We ran r2SCAN with a full core hole on an O atom (neighbours Ga at 1.87 Å (which has 4 O), Ga at 2.04 Å (4 O), In at 2.16 Å (4 O); 1.81 Å from the defect) at an O vacancy (charge +2; the missing O was bonded to 3 In and 1 Ga; nearest metals Ga at 2.1 Å, In at 2.3 Å, In at 2.6 Å, In at 2.6 Å and Ga at 3.3 Å) in low-density a-InGaZnO$_{4}$ model with ρ = 5.53 g·cm⁻³ (1 eV broadening, energies calibrated against the measured ZnO peak) (remark: not checked against measurements; a learned potential made the glass; includes a lasting rearrangement of the glass) and found that its oxygen K-edge photoabsorption cross section at peak 1 of 3 is 1.50 Mb, its maximum cross-section σ$_{max}$ of O K-edge absorption peak 2 of 3 is 0.80 Mb and its σ$_{abs}$ at the 3rd of 3 O K-edge peaks is 0.45 Mb.